First-principles data

| formula | case | functional | remark | (+4/+3) charge transition level above the VBM of amorphous InGaZnO4 [eV] |
|---|---|---|---|---|
| an O vacancy with added NH near the interface of amorphous SiO2 on amorphous InGaZnO4 (model 2) | 1.3 Å into the amorphous InGaZnO4 from interface 2 | HISS | one site in one model; one charge is only metastable; the glass itself may hold the carrier; the passivant doesn't stay bonded at the defect; the defect moves or rebonds away from this site; a nearby site is lower; a lower state of another sort isn't counted; includes a wider rearrangement of the stack; an unsure charge correction; the same calculation in HSE06 missed its lab check | 3.97 |